Simulation summary

* InGaZnO₄ in the amorphous state, In atom (bonded to 4 O and 1 H; to 5 O without the defect; 1.89 Å from the defect) at interstitial H (charge -1; as H on metal; nearest metals Zn at 1.7 Å, In at 1.9 Å, Zn at 2.7 Å, In at 2.9 Å and Ga at 3.3 Å): r2SCAN (remark: such values missed their lab check, which had only other elements; a learned potential made the glass; usually not the lowest form at this charge; includes a lasting rearrangement of the glass) ¹¹⁵In nuclear quadrupole coupling constant (C_Q) 244 MHz, η_Q 0.30
* a-In-Ga-O (cation ratio In:Ga = 3:1), In atom (bonded to 6 O; 2.62 Å from the defect) at interstitial H (charge -1; as a hydroxyl; nearest metals In at 2.6 Å, In at 2.6 Å, In at 2.6 Å, In at 2.8 Å and In at 3.1 Å): r2SCAN (remark: such values missed their lab check, which had only other elements; a learned potential made the glass; it may ionize in a larger cell; metals trap two of the electrons, and in HSE06 such forms are almost never as stable as charge +1; includes a lasting rearrangement of the glass) ¹¹⁵In nuclear quadrupole coupling constant (C_Q) -148 MHz, η_Q 0.83
* In₂O₃ in the amorphous state, In atom (bonded to 6 O; 2.52 Å from the defect) at interstitial H (charge +1; as a hydroxyl; nearest metals In at 2.5 Å, In at 2.5 Å, In at 2.6 Å, In at 2.7 Å and In at 2.8 Å): HSE06 on r²SCAN geometries (remark: such values missed their lab check, which had only other elements; a learned potential made the glass) ¹¹⁵In nuclear quadrupole coupling constant (C_Q) 129 MHz
* amorphous multicomponent oxide with In, Ga and Zn cations in a mole ratio of 2:1:2, In atom (bonded to 5 O; 3.82 Å from the defect) at interstitial H (charge -1; as a hydroxyl; nearest metals Zn at 2.4 Å, Ga at 2.5 Å, Ga at 2.6 Å, In at 2.8 Å and Ga at 2.8 Å): HSE06 on r²SCAN geometries (remark: such values missed their lab check, which had only other elements; a learned potential made the glass; the structure isn't a minimum in HSE06; it may ionize in a larger cell; metals trap two of the electrons, and in HSE06 such forms are almost never as stable as charge +1; includes a lasting rearrangement of the glass) ¹¹⁵In nuclear quadrupole coupling constant (C_Q) 110 MHz